Computed values

Crystal & Space group & System & Method & Formation energy [eV per atom] & measured \\
\hline
Tb2PtAuZn2 & Pmc21 & - & PBE & -0.83 & - \\
Re2LiCsO8 & P-3m1, No. 164 & - & r2SCAN & -2.02 & - \\
Ir2LiB & P63/mmc, No. 194 & - & r2SCAN & -0.23 & - \\
Ni3Cd2F12 & R-3, No. 148 & - & r2SCAN+U & -2.16 & - \\
Tc3CrLaSr3O12 & P1, No. 1 & - & r2SCAN+U & -2.68 & - \\
PrI2Br & Cmcm, No. 63 & - & r2SCAN+rVV10 & -1.84 & - \\
Au3La2SrTe3 & P-62m, No. 189 & - & PBE & -1.00 & - \\
ThScNa3O5 & Cm, No. 8 & - & r2SCAN & -2.88 & - \\
MnCuK2F6 & I4/mmm, No. 139 & - & r2SCAN+U & -2.72 & - \\
Zn4Mg3Pr & P4/mmm, No. 123 & - & r2SCAN & -0.17 & - \\
ScCrO3 & R-3 & - & r2SCAN+U & -3.12 & - \\
V3Fe2CoO8 & R-3m, No. 166 & - & r2SCAN & -2.12 & - \\
tiemannite (mercury(II) selenide) & - & - & r2SCAN+rVV10 & -0.23 & formation enthalpy -59.5 kJ/mol (298 K) \\
YCo12 & I4/mmm & - & r2SCAN & -0.04 & - \\
FeReMoB2 & Cmmm, No. 65 & - & PBE & -0.34 & - \\
CuRbSb2Te4 & P2/m, No. 10 & - & r2SCAN+rVV10 & -0.32 & - \\
KB5C & P4mm, No. 99 & - & PBE & -0.14 & - \\
PtCaSiH & P4/nmm, No. 129 & - & r2SCAN & -0.77 & - \\
V3TiLi4O8 & C2/m, No. 12 & - & r2SCAN+U & -2.59 & - \\
Ti3ZnGa2Al4 & Cmmm & - & r2SCAN & -0.45 & - \\
Ba2RaCl6 & P-62m, No. 189 & - & r2SCAN0 & -2.98 & - \\
CsCl-type caesium fluoride & Pm-3m, No. 221 & - & PBE & -2.52 & CsF (Fm-3m): formation enthalpy -554.7 kJ/mol, or -2.875 eV/atom (298 K) \\
VTiO4 & C2221, No. 20 & - & r2SCAN+U & -2.85 & - \\
BiCs2Fr & Fm-3m, No. 225 & - & r2SCAN+rVV10 & -0.52 & - \\
TiFeLiO4 & Cm, No. 8 & - & r2SCAN+U & -2.52 & - \\
FeCs4SbCl12 & P4/mmm, No. 123 & - & r2SCAN+U+rVV10 & -1.64 & - \\
Co4Mg3Ge4 & Immm, No. 71 & non-spin-polarized & r2SCAN & -0.06 & - \\
Li8N2Se & I41md, No. 109 & - & r2SCAN & -0.72 & - \\
Pt2NaK3As4 & Pc, No. 7 & - & r2SCAN+rVV10 & -0.57 & - \\
AlMg2RbSe4 & Ama2, No. 40 & - & HSEsol & -1.29 & - \\
KNaFeO5P & Pbcn, No. 60 & - & r2SCAN & -2.21 & - \\
Ni9Fe3Li2P7 & P-6, No. 174 & - & r2SCAN & -0.60 & - \\